Calculated properties

Crystal	Space group	Case	Theory	Remark	Result
Co	P6₃/mmc	constant hydrostatic P = 8 GPa, tension ∥ [0001], other σ_ij relaxed, σ and ε referenced to the state under P alone	RPBE	past the first instability in PBEsol	true tensile stress (at 12.5% tensile strain) 31.7 GPa; true tensile stress (at 15% tensile strain) 34.7 GPa; true tensile stress (at 17.5% tensile strain) 37.0 GPa; true tensile stress (at 20% tensile strain) 38.4 GPa; true tensile stress (at 22.5% tensile strain) 39.3 GPa; true tensile stress (at 25% tensile strain) 39.8 GPa
Ru	P6₃/mmc	ordered substitutional alloy with V occupying 1/16 of the Ru sites, neutral Ru₁₅V supercell, space group P6̄m2, uniaxial tension along [0001], all other stress components relaxed	r2SCAN meta-GGA	-	true tensile stress (at 10.5% tensile strain) 42.0 GPa; true tensile stress (at 11.1% tensile strain) 41.9 GPa; true tensile stress (at 12.5% tensile strain) 41.2 GPa; true tensile stress (at 15% tensile strain) 38.1 GPa